Cu2In3TlCl4Br4 [Amm2] by OFR2 → density of electronic states g(E) within roughly 0.4 eV on either side of the Fermi level 0.460 states/eV per atom
Pt7MgCa2P3 [I-4m2], neutral Pt monovacancy (V_Pt) (site 2 of 4), periodic cell with 26 atoms by HISS → density of electronic states g(E) within roughly 0.4 eV on either side of the Fermi level 0.240 states/eV per atom
Sc3SiTe2 [C2/m], I substitutional on Te (I_Te) (site 2 of 3), 1 of 12 replaced by r2SCAN → density of electronic states g(E) within roughly 0.4 eV on either side of the Fermi level 0.429 states/eV per atom
MoMgF6 [R-3] by MGGAC → density of electronic states g(E) within roughly 0.4 eV on either side of the Fermi level 0.504 states/eV per atom, spin polarization near the Fermi level 100 %, highest spin moment of any atom 1.768 μ_B
In3AsSb2 [Cm] by vdW-DF2 → density of electronic states g(E) within roughly 0.4 eV on either side of the Fermi level 0.366 states/eV per atom
In8RhCa2 [P4/mmm], neutral Rh-on-In antisite defect (Rh_In) (site 3 of 3), periodic cell with 33 atoms by r2SCAN+SOC → density of electronic states g(E) within roughly 0.4 eV on either side of the Fermi level 0.412 states/eV per atom
MoNb4SSe9 [R3m], Sb substitutional on Se (Sb_Se) (site 8 of 9), with 3.7% antimony by r2SCAN+D3(BJ) → density of electronic states g(E) within roughly 0.4 eV on either side of the Fermi level 0.405 states/eV per atom, spin polarization near the Fermi level -22.45 %, highest spin moment of any atom 0.611 μ_B
AgCa2Si3 [Fmmm], Pd substitutional on Ag (Pd_Ag), 1 of 4 replaced by HSE06 → density of electronic states g(E) within roughly 0.4 eV on either side of the Fermi level 0.171 states/eV per atom
Bi2GaZr3Hf3 [P-62m] by r2SCAN+rVV10 → density of electronic states g(E) within roughly 0.4 eV on either side of the Fermi level 0.383 states/eV per atom
D019 Ir3W, Y substitutional on W (Y_W), with 16.7% yttrium by vdW-DF-cx → density of electronic states g(E) within roughly 0.4 eV on either side of the Fermi level 0.485 states/eV per atom
ordered Sr0.7Ca0.3 [C2/m] by r2SCAN-L → density of electronic states g(E) within roughly 0.4 eV on either side of the Fermi level 1.249 states/eV per atom
Mo3TiN4 [P6_3/mmc], S substitutional on N (S_N) (next to 6 Mo), 1 of 16 replaced by HSE06 → density of electronic states g(E) within roughly 0.4 eV on either side of the Fermi level 0.422 states/eV per atom
Ba2LaHfO6 [C2/m], Zr substituting for Hf, 1 in 4 by r2SCAN → density of electronic states g(E) within roughly 0.4 eV on either side of the Fermi level 0.877 states/eV per atom
Sn5Ge7 [P3], B substitutional on Ge (B_Ge) (next to 4 Sn), 1 of 21 replaced by PBEsol → density of electronic states g(E) within roughly 0.4 eV on either side of the Fermi level 0.141 states/eV per atom
AlCo2Ta [Fm-3m], Bi substitutional on Ta (Bi_Ta), 1 of 8 replaced by LDA → density of electronic states g(E) within roughly 0.4 eV on either side of the Fermi level 0.847 states/eV per atom, spin polarization near the Fermi level -7.75 %, net spin magnetic moment per cell 8.949 μ_B, highest spin moment of any atom 0.664 μ_B
YSc2ZrSb2 [I4mm] by r2SCAN-L → density of electronic states g(E) within roughly 0.4 eV on either side of the Fermi level 1.036 states/eV per atom
Co4Cu [P-6m2] by PBEsol → density of electronic states g(E) within roughly 0.4 eV on either side of the Fermi level 0.950 states/eV per atom, spin polarization near the Fermi level -48.54 %, highest spin moment of any atom 1.595 μ_B
Al [I4/mmm], substitutional Ir impurity (Ir_Al), with 1.56% iridium by PBEsol → density of electronic states g(E) within roughly 0.4 eV on either side of the Fermi level 0.381 states/eV per atom
Sc3SiS2 [C2/m] by OFR2 → density of electronic states g(E) within roughly 0.4 eV on either side of the Fermi level 0.323 states/eV per atom
1T-PtSe2 [P-3m1] by r2SCAN-L → density of electronic states g(E) within roughly 0.4 eV on either side of the Fermi level 0.236 states/eV per atom
AgAu2RhMg4 [R-3m], Ca substitutional on Mg (Ca_Mg) (next to 3 Ag, 4 Au, 6 Mg and 1 Rh), 1 of 16 replaced by PBEsol → density of electronic states g(E) within roughly 0.4 eV on either side of the Fermi level 0.347 states/eV per atom
TaGe [F-43m] by WC → density of electronic states g(E) within roughly 0.4 eV on either side of the Fermi level 0.823 states/eV per atom
C15 Ir2Pu, W substitutional on Pu (W_Pu), 1 of 8 replaced by HISS (remark: doubtful: the cells may be in different spin or electronic states, so their differences needn't come from the stated change) → density of electronic states g(E) within roughly 0.4 eV on either side of the Fermi level 0.529 states/eV per atom, spin polarization near the Fermi level 15.09 %, net spin magnetic moment per cell 35.12 μ_B, highest spin moment of any atom 4.912 μ_B
Sn2Co [I4/mcm], Zr substitutional on Co (Zr_Co), 1 of 8 replaced by TASK → density of electronic states g(E) within roughly 0.4 eV on either side of the Fermi level 0.543 states/eV per atom
Ni2CsF6 [I4_1/amd], neutral F monovacancy (V_F), periodic cell with 36 atoms by r2SCAN → density of electronic states g(E) within roughly 0.4 eV on either side of the Fermi level 0.253 states/eV per atom, spin polarization near the Fermi level 34.88 %, net spin magnetic moment per cell 13 μ_B, highest spin moment of any atom 1.534 μ_B
Fe3Ni13 [P-6m2], Au substituting for Ni (next to 12 Ni), 1 in 39 by r2SCAN → density of electronic states g(E) within roughly 0.4 eV on either side of the Fermi level 0.768 states/eV per atom, spin polarization near the Fermi level -62.56 %, net spin magnetic moment per cell 53.43 μ_B, highest spin moment of any atom 3.117 μ_B
Ir2Mg [P6_3/mmc] by HSE06 → density of electronic states g(E) within roughly 0.4 eV on either side of the Fermi level 0.556 states/eV per atom
InAu12Mg3 [P4/mmm], Ga substitutional on Au (Ga_Au) (site 4 of 5), 1 of 24 replaced by PBEsol → density of electronic states g(E) within roughly 0.4 eV on either side of the Fermi level 0.331 states/eV per atom
Zn2Ag3La [P6/mmm], neutral Zn monovacancy (V_Zn), periodic cell with 36 atoms by r2SCAN → density of electronic states g(E) within roughly 0.4 eV on either side of the Fermi level 0.560 states/eV per atom
Ti4NiGaN2 [P-6m2], Cd substituting for Ga, 1 in 4 by r2SCAN → density of electronic states g(E) within roughly 0.4 eV on either side of the Fermi level 0.634 states/eV per atom
PdNb3Ti4 [Pmmm] by HSE06 → density of electronic states g(E) within roughly 0.4 eV on either side of the Fermi level 1.152 states/eV per atom
Mn2FeS4 [Cm], neutral Mn monovacancy (V_Mn) (4-fold site), periodic cell with 28 atoms by HSE06 → density of electronic states g(E) within roughly 0.4 eV on either side of the Fermi level 0.160 states/eV per atom, spin polarization near the Fermi level 21.03 %, net spin magnetic moment per cell 1.963 μ_B, highest spin moment of any atom 4.166 μ_B